## Pt7Cu [Fm-3m, #225]
DFT (r2SCAN) results
real part of the dielectric constant at a wavelength of 633 nm: -22
dielectric loss factor ε″ at 633 nm wavelength: 21

## Pd3Zn [P63/mmc]
DFT (r2SCAN) results
imaginary part of the dielectric constant due to interband transitions at 0.5 eV: 57
imaginary part of the dielectric constant due to interband transitions at 0.75 eV: 46
imaginary part of the dielectric constant due to interband transitions at 1 eV: 38
imaginary part of the dielectric constant due to interband transitions at 1.25 eV: 30
imaginary part of the dielectric constant due to interband transitions at 1.5 eV: 23
imaginary part of the dielectric constant due to interband transitions at 2 eV: 17

## LaNb6Sn6 [Immm, #71]
DFT (r2SCAN) results
La-site V_zz: -4.70 ×10²¹ V/m²
(V_xx − V_yy)/V_zz at the La site: 0.48
absolute value of eQV_zz/h at the lanthanum nucleus: 23.4 MHz
highest nuclear quadrupole resonance frequency of lanthanum: 4.90 MHz

## MoPt2Zn [P4/mmm, #123]
DFT (r2SCAN) results
magnetic moment: 0.00 μB/atom

## Y2Hf3Ge4 [P41212]
DFT (r2SCAN) results
atomic volume: 20.4 Å³/atom

## CuAg12Au3 [P4/mmm, #123]
DFT (r2SCAN) results
D(E_F): 0.26 per eV per atom

## KPaUO6 [Imma, #74]
DFT (r2SCAN) results
formation energy from the elements: -3.28 eV/atom

## Ba2IrPtN [P4/mmm, #123]
r²SCAN+rVV10 results
unscreened free-electron (Drude) plasma energy: 3.91 eV
smallest principal Drude plasma energy ħω_p: 0.94 eV
lowest plasmon energy: 11.22 eV
total solar absorptance of an opaque surface: 51 %
visible light transmittance of a 10 nm film: 38 %
bandwidth of hyperbolic dispersion: 0.73 eV

## Li2Sc2HfS6 [C2/m]
hybrid DFT (HSE06) results
theoretical smallest direct gap: 2.92 eV
theoretical band gap with SOC: 2.30 eV
theoretical smallest direct gap including spin–orbit coupling (SOC): 2.91 eV

## TlInZrBr6 [P-31c]
r²SCAN+rVV10 results
formation energy from the elements: -1.24 eV/atom

## HfTa2P [Cmcm, #63]
DFT (r2SCAN) results
rigidity modulus: 108 GPa
tensile modulus: 275 GPa
lateral contraction ratio ν: 0.27
crystallographic density D_x: 13.8 g/cm3
modulus of hydrostatic compression: 198 GPa
A_U: 0.13

## FeTiWO6 [P42nm, #102]
r²SCAN+U results
largest spin magnetic moment in an atom-centered sphere: 3.47 Bohr magnetons
ΔE (lowest non-altermagnetic order minus lowest altermagnetic order): -4.2 meV per magnetic atom